DFT results

r²SCAN+rVV10 gives Pb13Bi10Te15 [#12] a density of 8.55 g/cm³, an energy above competing phases of 38 meV/atom, a cohesive energy of 3.04 eV/atom and a states at Fermi level of 0.17 per eV per atom.